First-principles data

crystal & system & functional & remark & (0/-1) charge transition level above the VBM of 4H-SiC [eV] & (-1/-2) charge transition level above the VBM of 4H-SiC [eV] \\
\hline
C vacancy with added 2 H near the interface of nitrided SiO2 on the polar faces of 4H-SiC & depth 3.8 Å into 4H-SiC measured from interface 1, the (0001) Si face of 4H-SiC facing nitrided SiO₂ & DFT-HSE06 & one site in one model; a metastable level; this method missed its lab check & 2.99 & 2.94 \\